HfGe2Si3N8 (Cm) was studied in PET-OMat-S (machine-learned potential), where its formation energy from the elements equals -0.62 eV per atom.
Within PET-OMAD-S (machine-learned potential), Hg3S2Se (Cm, No. 8) is found to have a formation energy from the elements of -0.19 eV per atom.
WMo2Si6 (C222, No. 21) was studied in PET-OMAD-S+D3(BJ) (machine-learned potential), where its formation energy from the elements equals -0.63 eV per atom.
Within PET-OMat-S (machine-learned potential), Mg2Ir5CoB2 (P4/mbm) is found to have a formation energy from the elements of -0.37 eV per atom.